DFT results

- C₂N₂O₆S₂ (C2/c), under an applied pressure of 1.5 GPa: HSE06+D3(BJ) (remark: doubtful) electron effective mass m* 3.80 m_e
- AlGa3O6 (R3): GLLB-SC electron effective mass m* 0.32 m_e
- BaTiO₃ (Amm2), [001]–[010] shear strain: +3.6%: DFT-HSE06 electron effective mass m* 0.77 m_e; vs measured: unstrained BaTiO3 (phase not stated): electron mass 10 m_e (smallest effective mass, slightly oxygen-deficient)
- PbCl2-type CdF₂, (010) in-plane biaxial strain of +2%: BLYP electron effective mass m* 0.34 m_e; vs measured: unstrained CdF2 (Fm-3m): electron mass 0.4 m_e
- Mg2AuInS4 (I-42m): DFT-PBEsol electron effective mass m* 0.16 m_e
- BaZrTi2O7 (C2): DFT-HSE06 (remark: doubtful: two programs disagree under PBEsol) electron effective mass m* 1.84 m_e
- SiTe2 (I4/mcm): PBEsol+D3(BJ)+SOC (remark: doubtful: the gap is so narrow that the bands may be inverted) electron effective mass m* 0.44 m_e
- C10H6Se2 (P-1), on the lattice of C10H6S2: r2SCAN+D3(BJ)+SOC electron effective mass m* 1.42 m_e
- Mg6GeO8 (Fm-3m), +1.6% biaxial strain in the (001) plane, other dimensions held: mTASK electron effective mass m* 0.42 m_e
- C6H6O4 (P21), at 2 GPa: optB88-vdW electron effective mass m* 2.01 m_e
- CI3F3Si (C2/m), at 3 GPa: rVV10 electron effective mass m* 0.92 m_e
- C5H12Cl2N4OZn (P-1), at 1.5 GPa: rVV10 (remark: doubtful: two programs disagree under rVV10) electron effective mass m* 2.94 m_e